Calculated properties

compound	symmetry	method	remark	enthalpy of formation [eV atom⁻¹]
NbRuSr2O6	No. 87	SevenNet-l3i5 (machine-learned potential)	-	-2.36
TiNiGeSi	Pm	PBE	doubtful: it includes the strain energy of another functional's geometry	-0.37
CoTb2Si2	No. 12	PBE	-	-0.75
AlB5N6	No. 38	PBE+D3(BJ)	-	-0.99